Calculated properties

* rhombohedral CAl4Cl6O [#160]: HSE06+D3 mean electron effective mass 1.15 electron masses
* monoclinic C12H14N4O2 [#14], under 6 GPa: r2SCAN+D3(BJ) mean electron effective mass 1.81 electron masses
* scheelite-type SrMoO4 [I41/a], at 16 GPa: DFT-r2SCAN (remark: doubtful) mean electron effective mass 3.18 electron masses
* CdAt2 [I-42d]: DFT-r2SCAN mean electron effective mass 0.22 electron masses
* tetragonal LiAg2TaSe4 [#82], uniaxially strained by -4.5% along [100]: DFT-HSE06 (remark: doubtful) mean electron effective mass 0.71 electron masses
* tetragonal BeCu2GeS4 [#82]: MS2 (remark: doubtful) mean electron effective mass 0.44 electron masses
* orthorhombic ordered Si1.5Ge0.5C [#36], uniaxially strained by +0.5% along [100]: DFT-HSE06 mean electron effective mass 0.29 electron masses
* chalcopyrite AgAlS2: DFT-r2SCAN mean electron effective mass 0.24 electron masses
* tetragonal Hg2Mg5S7 [#119]: DFT-r2SCAN mean electron effective mass 0.32 electron masses
* orthorhombic SnBr2 [#62]: MS1 mean electron effective mass 0.60 electron masses
* tetragonal ordered Cd0.8Zn0.2S [#119]: BEEF-vdW mean electron effective mass 0.13 electron masses
* trigonal ordered Hf0.5Zr1.5SiC3 [#156]: DFT-r2SCAN (remark: doubtful) mean electron effective mass 0.63 electron masses